With PBEsol, we obtain for monoclinic YInNb₂O₈ in P2 a formation energy of -2.80 eV per atom.
With PET-OMAD-S (machine-learned potential), we obtain for tetragonal AuAg₂Zn in I4/mmm a lowest optical phonon at the zone centre (negative if imaginary) of 93.20 cm⁻¹.
Calculations on tetragonal La₂PdZnAs₂O₂ in P-4m2 (under biaxial strain of +2.4% in the (110) plane) with r2SCAN yield a density of states within about 0.2 eV of the Fermi level of 0.457 states/eV per atom, an energy relative to the unstrained cell of 8.353 meV/atom and a mean in-plane stress, positive in tension of 2.898 GPa.
With r2SCAN, we obtain for monoclinic ordered Cd₀.₂₅Zn₀.₂₅Hg₀.₅Se₀.₇₅Te₀.₂₅ in Cm a formation energy of -0.45 eV per atom.
With r2SCAN, we obtain for LiScAlBiO6 in R3 (+1.5% uniaxial strain along [1-100]) an energy relative to the unstrained cell of 1.436 meV/atom and a uniaxial stress, positive in tension of 2.775 GPa.
With HSE06, we obtain for trigonal In₂Al₄N₃P₃ in P3m1 (remark: doubtful: it includes the strain energy of another functional's geometry) a formation energy of -0.47 eV per atom.
With r2SCAN, we obtain for trigonal Ru₂CoAl₃ in P-3m1 a resistivity times mean free path, ρλ (along c) of 9.022 10⁻¹⁶ Ω m².
With CAM-B3LYP, we obtain for Hg2SSe in P3m1 a calculated smallest direct gap of 2.476 eV.
Calculations on cubic Cu₃Ni in Fm-3m (using the Cu₃Al cell parameters) with MS2 yield a density of states within about 0.2 eV of the Fermi level of 0.466 states/eV per atom, a mean Fermi velocity of 5.435 10⁵ m/s and a largest spin moment on one atom of 0.000 μB.
Calculations on trigonal Ga₂Al₂N₃As in P3m1 (at a pressure of 5 GPa) with HSE06 yield a lowest optical phonon at the zone centre (negative if imaginary) of 51.65 cm⁻¹.
Calculations on Cu3Hg2In3Te8 in P-4 with PBEsol yield a bulk modulus of 48 GPa.
With PET-OMat-S (machine-learned potential), we obtain for orthorhombic ordered Mg₀.₂₅Cd₀.₇₅Se₀.₅Te₀.₅ in Cmm2 a formation energy of -0.66 eV per atom.